Calculated properties

hexagonal InAu2Ca(10-10) surface in No. 194, 4.1 Å film by optB88-vdW => density of states within about 0.2 eV of the Fermi energy 0.383 states/eV per atom
Pb4CdTe5, (100) film, about 8 Å thick ({322} on the underlying cubic axes), with Se for the outermost Te by DFT-HSE06 => ionization potential (IP) 4.85 eV